First-principles data

AgBiO2 (R-3m) was studied in DFT (PBEsol), where its K_0 equals 98 GPa.

Within PET-OMat-S (machine-learned potential), μ-Co6Nb7 is found to have a cell volume per atom of 14 Å^3/atom.